At the GGA-PBEsol level, HfTiZr2Nb2N6 [Amm2] (remark: doubtful: the cell and its end members may not have kept one structure) shows a formation energy referenced to the I4mm phases of HfZrNbN3 and TiZrNbN3 of 3.870 meV per atom.